Formula & Case & Theory & Remark & Result \\
\hline
interstitial H in a stack of amorphous SiO2 between TiN(001) electrodes with 1.7 more O per nm² & 3.2 Å inside the electrode from interface 1, 8.6×10¹³ per cm² & LAK & one site in one model; only its sign was checked against measurements & ΔSBH for electrons (positive = increase in effective work function) 0.00 eV \\
rearranged form of fluorinated β-Ga2O3(010), with terminal F and bridging F, after adsorbing 2.9 HF per nm² & removal of one surface atom as GaF3(g), 1.37 nm² cell & r2SCAN+rVV10 & not checked against measurements; a rebuilt layer, which a real surface needn't reach; an upper bound & removal energy at the easiest site found, with any ligands taken from the surface 4.13 eV \\